{"compound": "CdAg3Na3Cl8", "space_group": "R-3m", "method": "DFT-HSE06", "calculated least direct gap [eV]": 4.15, "calculated band gap with spin-orbit coupling [eV]": 4.11}